formula, space group, theory, result
sillenite ZnBi12O20, -, r²SCAN, O 2p electron count per atom (filled states) 5.0; DOS-weighted average of E − EF over occupied O 2p states -2.33 eV
PbAgSr2Cl8, P-1, r2SCAN+rVV10, electron effective mass m* 14.00 m0
RhFeSr3O7, I4mm, r2SCAN+U, magnetization M 0.0 μ_B/atom
MoSc2C2, C2/c, r²SCAN, worst-axis resistivity scaling figure of merit ρ0 × λ 21.7 ×10⁻¹⁶ Ω m²
RaBrF, P4/nmm, r2SCAN+rVV10 shifted to the HSE06 gap, optical absorption edge at 1 μm⁻¹ (direct transitions only) 6.17 eV; computed E_onset − Eg 0.04 eV; optical absorption edge at 10 μm⁻¹ (direct transitions only) 6.87 eV; coefficient of direct absorption for 589 nm light 0.00 per μm; ideal PCE at 0.5 μm absorber thickness (direct transitions only) 0.0 %
Ti3MoPd2, Cmmm, r²SCAN, N(EF) 0.89 per eV per atom
Pt3Pd3Mo, P63/m, r²SCAN, Vzz at the Mo nucleus -2.47 ×10²¹ V/m²; EFG asymmetry parameter η at the Mo site 0.00; magnitude of the Mo quadrupole coupling constant 1.31 MHz; highest pure quadrupole resonance frequency of molybdenum 0.394 MHz; Vzz at the Pd nucleus 4.00 ×10²¹ V/m²; EFG asymmetry parameter η at the Pd site 0.38
W2V3O12, Pbcn, r2SCAN+U, W magnetic moment 0.34 Bohr magnetons
AgBiP2S6, P-1, r2SCAN+rVV10 shifted to the HSE06 gap, computed E_onset − Eg 0.63 eV; optical absorption edge at 10 μm⁻¹ (direct transitions only) 3.13 eV; coefficient of direct absorption for 589 nm light 0.00 per μm; ideal PCE at 0.5 μm absorber thickness (direct transitions only) 9.4 %
Ni2Ba3P4, C2/m, r²SCAN, Ba 5p electron count per atom (filled states) 6.0; DOS-weighted average of E − EF over occupied Ba 5p states -13.59 eV; Ni 3d electron count per atom (filled states) 8.9; DOS-weighted average of E − EF over occupied Ni 3d states -2.06 eV; P 3p electron count per atom (filled states) 4.3; DOS-weighted average of E − EF over occupied P 3p states -3.05 eV
Al4Pd4Sr3, Immm, r²SCAN, worst-axis resistivity scaling figure of merit ρ0 × λ 31.6 ×10⁻¹⁶ Ω m²
Ti2RuZn, P4/mmm, r²SCAN, N(EF) 0.34 per eV per atom